A surface Mo atom (bonded to 10 Mo, and to Cl of the adsorbate; 1.2 Å below the adsorbate-free surface's top heavy atom) beside reacted BCl3 (split into BCl2 (on Mo and O) and Cl (on Mo)) on Mo(110) with half a monolayer of O adsorbed at three-fold hollows in a (2×1) pattern (areal coverage of 0.89 per square nanometer) was studied in r2SCAN+rVV10 (remark: other products may be lower), where its Mo-Mo bond length (min) equals 2.55 angstrom, its longest Mo-Mo bond distance equals 3.22 angstrom and its Mo–Cl(ads) bond length equals 2.65 angstrom.